r2SCAN on HSE06 geometries gives Cr on Ge's site in rutile GeO2 (P42/mnm) (charge 0, spin 1, about D2h symmetry, nucleus: O with 3 Ge at 1.88 to 1.91 Å, 3.92 Å from the atom with the most spin, mean of 8 alike) a quadrupole coupling eQVzz/h of ¹⁷O of 7.81 MHz and a net spin on the atom (in its Voronoi cell) of -0.001 electrons.
DD-PBE0 on HSE06 geometries predicts that the Vac_O-Vac_O complex in theta-alumina (charge +1, spin 1/2, on the O site with 3 Al at a mean 1.83 Å and the O site with 3 Al at a mean 1.79 Å, about C1 symmetry, nucleus: Al with 5 O at 1.84 to 1.98 Å, 3.32 Å from the atom with the most spin) (remark: this charge is never the stable one; the isotropic part lacks core polarization) has an isotropic ²⁷Al hyperfine coupling a of 74.3 MHz and an axial ²⁷Al hyperfine coupling b (A∥ = a + 2b) of 7.54 MHz.
DFT-PBEsol gives randomly placed Mo atoms on Ti sites in titanium disilicide (Fddd, no. 70) (concentration 19% on the titanium sublattice, 6.2 per 100 sites overall) a density of states at the Fermi level of 0.24 states/(eV atom).
DFT-HSE06 gives N on O's site next to Zr on Ga's site in beta-Ga2O3 (C2/m) (in its lowest form at each charge) (remark: the pair may not be bound; its two charges lie on unlike sites or axes; not checked against measurements) a transition level above valence band (+1/0) of 1.70 eV, a pressure coefficient of the transition level's height above the valence band (+1/0) of 3 meV/GPa and a pressure coefficient of the transition level's depth below the conduction band (+1/0) of 43 meV/GPa.
DFT-r2SCAN predicts that an O atom (bonded to 3 In and 1 Ga; 3.15 Å from the defect) at an O vacancy holding two H (charge +2; as one H on metal and a hydroxyl; the missing O was bonded to 1 In, 1 Ga and 1 Zn; nearest metals Ga at 1.7 Å, In at 2.3 Å, Zn at 2.4 Å, In at 3.3 Å and Zn at 3.4 Å) in amorphous mixed oxide of indium, gallium and zinc in the atomic proportions 2:1:2 (remark: such values missed their lab check; a learned potential made the glass; the sign means little, as η is near 1) has a quadrupole coupling C_Q of ¹⁷O of 3.54 MHz and a field-gradient asymmetry η of 0.90.
DFT-r2SCAN gives the arsenic vacancy with added hydrogen near the interface of pseudomorphic In₀.₅Ga₀.₅As on InP(001) (0.8 Å from interface 1 on the In₀.₅Ga₀.₅As side) (remark: one site in one model; one charge is only metastable; the same calculation in HSE06 missed its lab check) a transition level above valence band of In0.5Ga0.5As (+1/0) of -0.37 eV, a transition level above valence band of In0.5Ga0.5As (0/-1) of 0.58 eV and a transition level above valence band of In0.5Ga0.5As (-1/-2) of 0.78 eV.
ωB97M-V/SMD//B3LYP-D4 with no outer waters gives the aqueous conversion of [Ta(C2O4)3(H2O)2]⁻ (dodecahedral, singlet, ligand bound by 6 carboxyl O) to [Ta(C2HO4)(C2O4)2(OH)(H2O)]⁻ (pentagonal bipyramidal, singlet, ligand bound by 5 carboxyl O, protonated at carboxyl O) (balanced by liquid water; ligand, in any protonation state: oxalate) (remark: not checked against measurements) a standard Gibbs energy change at 25 °C of 8.1 kJ/mol.
DFT-PBEsol gives diffusion of the N vacancy along the Σ7 (321)[-111] symmetric tilt grain boundary in rock-salt TiN (remark: not checked against measurements) a segregation energy from the same defect in bulk TiN (negative if bound) of -0.46 eV.